Computed values

According to r²SCAN, Cl at the (11-21)[1-100] symmetric tilt boundary in hexagonal close-packed Ru (replacing Ru, 4.77 solute atoms per nm²) (remark: the solute changed the boundary's structure) has a d_min(Cl-Ru) of 2.28 Å, a QTAIM (Bader) atomic charge of the Cl solute of -0.50 e and a Δδn (normal expansion, relative to clean GB) of 0.04 Å.